First-principles data

Q: What does r2SCAN give for Al at the Ru(0001)/TiN(111) coincidence interface with Ti-terminated TiN (solute coverage 1 atom per 1.01 nm², 16:13 coincidence cell, 13.9° rotation, TiN strained 0.3% and 0.3%) (remark: not checked against measurements; an idealized interface, with no sites tried inside the TiN; the conductor would break within itself first)?
A: The ΔE_seg (free surface) for a solute moving from a bulk Ru substitutional site onto the Ru fracture surface, negative if bound is -1.03 eV.

Task: estimate the PBEsol result for O interstitial in an Pt(111)/amorphous HfO2/Pt(111) stack (N = 9.9×10¹³ cm⁻², 1.7 Å from the electrode's outermost plane at interface 1) (remark: one site in one model; the defect moves or rebonds away from this site).
Answer: defect-induced gain in Bader electrons of the electrode -0.85 and atoms-in-molecules (AIM) net charge on the oxygen atom -1.13 e

Q: What does ωB97M-V//ωB97X-D3(BJ) give for gaseous Ni(CO)(PH3) (name: carbonyl(phosphine)nickel)?
A: The Ni(3d) character of the hole left by vertical ionisation is 73 %, the Ni(4s) character of the hole left by vertical ionisation is 23 % and the root-mean-square radius of the orbital emptied on vertical ionisation is 1.1 Å.

Task: estimate the r2SCAN result for the point defect Fe_i in α-quartz O2Si (P3_221, trigonal) (net spin moment: 3 μB for charge +1, 4 μB for charge 0, metastable defect configuration for charge +1) (remark: the spin is unsure; this method missed its lab check).
Answer: (+/0) donor level above the valence band 5.30 eV and (+/0) donor level below the conduction band 1.31 eV